Calculated properties

Compound  Space group  Theory  Vibrational free energy at 50 K [meV/atom]  Vibrational free energy at 100 K [meV/atom]  Vibrational free energy at 200 K [meV/atom]  Vibrational free energy at 298 K [meV/atom]  Vibrational free energy at 600 K [meV/atom]  Vibrational free energy at 1000 K [meV/atom]
Fe<sub>13</sub>Ge<sub>3</sub> (iron germanide)  Pm-3m, No. 221  DFT-r2SCAN  37  34  20  -5  -124  -341
YOS  Cmce, No. 64  DFT-r2SCAN  52  50  38  18  -82  -273
Sr<sub>6</sub>Se<sub>5</sub>S  C2/m, No. 12  r2SCAN+rVV10  23  18  -6  -41  -193  -454
SrAuScS<sub>3</sub> (strontium gold scandium sulfide)  P2<sub>1</sub>/m, No. 11  DFT-r2SCAN  33  29  11  -18  -150  -383
BiSiF<sub>7</sub>  P2<sub>1</sub>, No. 4  DFT-r2SCAN  61  59  47  27  -70  -255
MnScAlS4  Imma  DFT-r2SCAN  43  40  27  4  -107  -313
BaLa<sub>2</sub>MnS<sub>5</sub> (barium lanthanum manganese sulfide)  I4/mcm, No. 140  DFT-r2SCAN  30  25  4  -27  -167  -413
CH<sub>3</sub>LiO<sub>3</sub>  Pna2<sub>1</sub>, No. 33  r2SCAN+rVV10  178  177  169  157  95  -28
Ca<sub>5</sub>MnS<sub>6</sub> (calcium manganese sulfide)  C2/m, No. 12  DFT-r2SCAN  36  34  19  -7  -127  -345
alpha-Fe<sub>2</sub>O<sub>3</sub>  R-3c, No. 167  r2SCAN+U  67  67  60  46  -33  -193
Ac<sub>2</sub>Zr<sub>2</sub>O<sub>7</sub> (actinium zirconium oxide)  Fd-3m, No. 227  DFT-r2SCAN  55  53  41  21  -78  -267
NdFe₃(BO₃)₄  #155  r2SCAN+U  97  96  89  77  7  -136
CaMg<sub>14</sub>CoO<sub>16</sub> (calcium magnesium cobalt oxide)  P4/mmm, No. 123  r2SCAN+U  71  70  65  54  -17  -167
SrRuSbO6  P312  DFT-r2SCAN  68  67  57  41  -45  -215
Ca<sub>2</sub>Ge<sub>3</sub>O<sub>8</sub>  C2/m, No. 12  DFT-r2SCAN  74  73  66  53  -22  -176
Sr3Bi2Te2S4  R-3m  r2SCAN+rVV10  24  18  -6  -42  -196  -459
CaPtF<sub>6</sub> (calcium platinum fluoride)  R-3, No. 148  DFT-r2SCAN  53  50  36  13  -94  -294
RbMnBr3  P63cm  r2SCAN+U+rVV10  16  7  -26  -70  -251  -551
C<sub>2</sub>H<sub>6</sub>AlBr<sub>3</sub>Te  Pbcm, No. 57  r2SCAN+rVV10  164  160  145  124  31  -134
AlCrV2O6  R3  r2SCAN+U  77  77  72  61  -7  -152
Ca<sub>3</sub>La<sub>3</sub>B<sub>5</sub>O<sub>15</sub>  P6<sub>3</sub>mc, No. 186  DFT-r2SCAN  90  89  81  66  -11  -164
Cu<sub>2</sub>Cr<sub>3</sub>HfS<sub>8</sub> (copper chromium hafnium sulfide)  Pmna, No. 53  DFT-r2SCAN  43  40  27  4  -108  -314
hexagonal GaInO<sub>3</sub>  -  DFT-r2SCAN  66  65  57  41  -43  -209
Mo<sub>2</sub>Si<sub>4</sub>O<sub>23</sub>P<sub>4</sub>  P-1, No. 2  r2SCAN+U  99  98  91  77  7  -136
SrHgGeSe4  Ama2  r2SCAN+rVV10  22  15  -12  -51  -214  -490
CaO<sub>2</sub> (calcium oxide)  C2/c, No. 15  DFT-r2SCAN  62  61  53  37  -51  -223
Na<sub>2</sub>CdCl<sub>4</sub> (sodium cadmium chloride)  Pbam, No. 55  DFT-r2SCAN  25  20  -3  -37  -185  -441
InYTeO<sub>6</sub>  P-31c, No. 163  DFT-r2SCAN  69  67  58  43  -41  -208
Bi<sub>2</sub>NdO<sub>4</sub>Cl  P4/mmm, No. 123  DFT-r2SCAN  46  43  27  3  -112  -323
HNO<sub>3</sub>XeF<sub>2</sub>  Pnma, No. 62  r2SCAN+rVV10  108  105  90  68  -30  -209
Bi<sub>12</sub>SnO<sub>20</sub> (bismuth tin oxide)  I23, No. 197  DFT-r2SCAN  48  44  27  2  -117  -330
Sr<sub>4</sub>SnO<sub>6</sub> (strontium tin oxide)  R-3c, No. 167  DFT-r2SCAN  49  47  34  13  -93  -290